Simulation summary

- Pca2_1 ZrO$_2$ (001) slab in vacuum (6 cation layers), c-axis polar slab, 1×2 periodicity, 2 × (OH⁻ on the positive, H⁺ on the negative face), 1 La_Zr and 1 F_O per 53 Å² cell, dopants in the film's middle layers: PBEsol on r2SCAN+rVV10 geometries (remark: not checked against measurements; includes a rearrangement of a face) solution energy of La taking up hexagonal La$_2$O$_3$ and HF and giving off monoclinic ZrO$_2$ and H$_2$O -1.021 eV per La
- substrate-free Hf$_{0.5}$Zr$_{0.5}$O$_2$ film 6 cation layers thick, cut parallel to the (101) plane of the tetragonal P42/nmc crystal, indexed on a 3.6 × 3.6 × 5.2 Å cell, Hf and Zr in alternate planes, bare, doped with 1 La for Hf and 1 F for O per 45 Å² cell, dopants in the second cation layer: LDA on r2SCAN+rVV10 geometries (remark: not checked against measurements; includes a move of the F to the surface) solution energy of La taking up hexagonal La$_2$O$_3$ and HF and giving off monoclinic HfO$_2$ and H$_2$O -1.195 eV per La, Δ(E$_{vac}$,near − E$_{vac}$,far) on doping (faces near to and far from the dopants) -0.15 eV